Calculated properties

Within HSE06@PBE, ferruccite (sodium borofluoride) [Cmcm] is found to have a computed smallest direct gap of 10.51 eV.